DFT results

crystal  space group  case  theory  remark  result  observed
MnO  R3m  -  DFT (r2SCAN)  not the ground state  density ρ 4.330 g/cm³; mean NN distance 2.065 angstrom; length of lattice vector a 3.408 angstrom; cell parameter along the c axis 24.34 angstrom; average distance from the Mn site to its 4 nearest neighbors 2.068 angstrom  MnO (manganosite, periclase group, Fm-3m): density 5.365 g/cm³
hafnium zirconium selenide HfZr2Se6  #163  +2% equibiaxial strain in (0001), other strain components zero  HLE17  -  calculated band gap E_g 0.80 eV  -
Ti4Ru5Al  P4/mmm  +1.2% uniaxial strain along [100]  DFT (r2SCAN)  -  average DOS within approximately ±0.2 eV of the Fermi level 0.229 states/eV per atom; E_strain 2.212 meV atom⁻¹; uniaxial tensile stress (negative in compression) 4.592 GPa  -
Mn2NiMg3 intermetallic  #123  -  BLYP  -  average DOS within approximately ±0.2 eV of the Fermi level 0.739 states/eV per atom; spin polarisation of the electronic states near the Fermi level -56.03 %; highest spin magnetic moment among all atomic sites 3.228 μ_B  -
calcium indium chloride CaInCl3  #160  -  DFT (LDA)  -  calculated smallest valence-to-conduction band gap at the same k-point 3.740 eV  -
Rb2K2MgBi2  R-3m  -  DFT (r2SCAN)  -  volume 50.2 Å³/atom  -
tungstia  #113  -  hybrid DFT (HSE06)  -  calculated band gap E_g 2.45 eV  WO3 (P21/c): band gap 2.75 eV (crystalline)
Ac2NOCl  #156  -  SG4  -  reciprocal of the direction-averaged inverse hole effective mass 4.229 m₀; G_Hill 28.41 GPa; Hill-averaged Young's modulus 74.21 GPa; second-order elastic constant C11 125.1 GPa; second-order elastic constant C12 73.44 GPa  -
CeFe2Al3  P6/mmm  -  SevenNet-0 (machine-learned potential)  not the ground state  bulk elastic modulus 100 GPa  -
Si2C3  #74  (010) plane strained biaxially by +0.8%  optB88-vdW  doubtful: the k-mesh, or the interpolation on it, may be too coarse  average DOS within approximately ±0.2 eV of the Fermi level 0.215 states/eV per atom  -
Y4Ir3Au intermetallic  #123  +2% uniaxial deformation along [100]  DFT (PBEsol)  -  E_strain 1.351 meV atom⁻¹; uniaxial tensile stress (negative in compression) 0.815 GPa  -
baddeleyite titanium(IV) oxide  -  -  hybrid DFT (HSE06)  -  shortest bond length from O to its first coordination sphere 1.861 angstrom; longest O–neighbour distance in the first coordination sphere 2.223 angstrom  -